Calculated properties

## amorphous-phase InGaZnO$_4$, Ga atom (bonded to 4 O; 3.60 Å from the defect) at interstitial H (charge +1; as a hydroxyl; nearest metals Zn at 2.4 Å, Ga at 2.5 Å, In at 2.8 Å, In at 2.9 Å and Zn at 2.9 Å)
HSE06 on r2SCAN geometries results
remark: such values missed their lab check; a learned potential made the glass; includes a lasting rearrangement of the glass
NQCC C_Q for Ga-71: 27.9 MHz

## rhombohedral-stacked MoS$_2$ bilayer in the AbA BcB configuration, under a vertical pressure of 2 GPa, sites lettered from the bottom, anions in capitals
HSE06-D3(BJ) on r2SCAN+rVV10 geometries results
remark: not checked against measurements
electrostatic potential step Δφ across the slab (vacuum above minus below): -77.5 mV